Calculated properties

We ran HSE06+D3 on C6H4F4Br2As2 (P-1) and found that its me* is 2.67 m_0.
When zinc-blende BeS (F-43m) (-0.75% biaxial strain in the (111) plane) is calculated with mBJ, the me* is 0.40 m_0.
When ordered CuAl0.5Ga0.5O2 (R-3m) is calculated with HSE12s, the me* is 0.56 m_0.
When ordered Mg0.5Cd0.25Zn0.25S (P3m1) (ε_biax = -1.2% in the (0001) plane) is calculated with TASK, the me* is 0.32 m_0.
We ran PBEsol on LaLuSc2Se6 (P3m1) (remark: doubtful: the cell's symmetry or starting geometry may have kept it from a lower structure) and found that its me* is 0.46 m_0.
When Sn2HfSSe5 (P3m1) is calculated with LAK, the me* is 0.44 m_0.
We ran GLLB-SC on ordered ZnS0.5Se0.5 (R3m) (external pressure of 3 GPa) and found that its me* is 0.17 m_0.
When TiPt2S3Se3 (R3) is calculated with rev-vdW-DF2, the me* is 1.17 m_0.
When yttrium fluoroselenide (P63/mmc) (with the lattice vectors of YSF) is calculated with PBEsol, the me* is 0.52 m_0.
When Ti2Au2AlTl (P-4m2) is calculated with LDA (remark: doubtful), the me* is 0.58 m_0.
When NaC9H7O7 (P-1) is calculated with r2SCAN+D3(BJ) (remark: doubtful), the me* is 8.58 m_0.
When AlHfTaO6 (P42nm) is calculated with r2SCAN, the me* is 1.09 m_0.
We ran mBJ on Pb2OPo (P4/nmm) and found that its me* is 0.46 m_0.
We ran r2SCAN on Sc3GaAl4N8 (Cm) and found that its me* is 0.35 m_0.
We ran r2SCAN on K2ZrPoO6 (Fm-3m) and found that its me* is 0.34 m_0.
When C4F6 (R-3m) (external pressure of 1.5 GPa) is calculated with rVV10 (remark: doubtful), the me* is 4.46 m_0.
We ran r2SCAN on ordered In0.4Al0.2Ga0.4P0.8As0.2 (Cm) (ε_[100] = +1.2%, uniaxial) and found that its me* is 0.12 m_0.
When MgBeZn4S6 (Cm) (-1% uniaxial strain along [100]) is calculated with PBEsol, the me* is 0.22 m_0.
We ran r2SCAN on Sn3As4 (P-43m) (at 1 GPa) and found that its me* is 0.18 m_0.
We ran TM on Sn2H2Cl4 (P21/c) (remark: doubtful) and found that its me* is 1.51 m_0.
When ordered SrSe0.25Te0.75 (Cmmm) (ε_[100] = -2.4%, uniaxial) is calculated with PBEsol (remark: doubtful), the me* is 0.33 m_0.
We ran PBEsol on Pb4MgS5 (I4) and found that its me* is 0.22 m_0.
We ran GFN1-xTB (tight binding) on ordered Sn0.5Ge0.5Si2N4 (Pm) ([100] axis strained by +1%, remaining dimensions unchanged) and found that its me* is 1.46 m_0.
When LuScTa2O8 (P2) ((100) plane strained biaxially by +1.5%, remaining dimensions unchanged) is calculated with PBEsol (remark: doubtful), the me* is 2.18 m_0.
When LiLa2TaO6 (P21/c) (external pressure of 12 GPa) is calculated with PBEsol, the me* is 1.68 m_0.
When C18H12F4 (P-1) (ε_[010] = -1%, uniaxial) is calculated with rVV10 (remark: doubtful), the me* is 1.92 m_0.
When Ga2Se2Te (I41md) (ε_biax = +1% in the (100) plane) is calculated with MS-PBEl, the me* is 0.19 m_0.
When In2Ga3Al2P7 (R3m) (ε_[1-100] = -0.75%, uniaxial) is calculated with PBEsol, the me* is 0.37 m_0.
We ran PBEsol on AgMnZnAsTe4 (I-4) (remark: doubtful) and found that its me* is 2.89 m_0.
When tungsten trioxide (Pbcn) (external pressure of 8 GPa) is calculated with HSE06 (remark: doubtful: the result may have an error that comes from the set-up or the analysis), the me* is 0.44 m_0. In the lab, WO3 (P21/c) at ambient pressure shows an electron mass of 0.9 m_e (298 K, approximate value).
We ran TASK on C2H8N4O3 (P21/c) (external pressure of 1.5 GPa) (remark: doubtful) and found that its me* is 4.12 m_0.
When LiLa2AuO2Se2 (P-4m2) is calculated with HSE06, the me* is 0.28 m_0.